[PBEsol] Fe7Co (Im-3m, cubic), biaxial ε_∥ = -2.4%, (001) plane: V/N = 10.7 Å³/atom